## (10-11)-oriented Zn2MgN2 surface (#164), film 7.7 angstroms in thickness
r²SCAN results
computed minimum direct energy gap: 0.734 eV

## Al8Cu4RhCo3 (#44)
r²SCAN results
ρ_calc: 6.274 g cm⁻³
mean nearest-neighbour distance: 2.483 Å
unit-cell edge length a: 4.999 Å
b: 7.897 Å
lattice parameter c: 10.05 Å
mean separation ⟨d⟩ between rhodium and its 14 closest neighbors: 2.715 Å

## (010)-oriented NiHfGe surface (#62), film 9.6 angstroms in thickness
vdW-DF3-opt2 results
remark: doubtful: it includes the strain energy of another functional's geometry
E_surf: 2.4 J m⁻²

## Sn3Ni5 (#65)
HSE06 results
computed electronic band gap: 0.0 eV

## (100)-oriented MnSn2Te4 surface (#12), film 20.3 angstroms in thickness
PBEsol results
E_surf: 0.4 J m⁻²

## 1T-VSe2 (#164)
sX-LDA results
maximum spin magnetic moment on a single atom: 2.094 Bohr magnetons

## (10-11)-oriented Cu8Ag surface (#148), film 7.6 angstroms in thickness
HSE06 results
density of states N(E) averaged over approximately EF ± 0.2 eV: 0.251 states/eV per atom

## FeNb2B2 (#127), neutral B_i, simulation box of 30 atoms
PBEsol results
density of states N(E) averaged over approximately EF ± 0.4 eV: 0.496 states/eV per atom
spin polarisation of the electronic states near the Fermi level: 22.14 %
total spin magnetic moment of the cell: 9.783 Bohr magnetons
maximum spin magnetic moment on a single atom: 1.752 Bohr magnetons